Calculated properties

In₆MgAs₄Se₄ [F4̄3m]; r2SCAN+rVV10; formation energy -0.55 eV/atom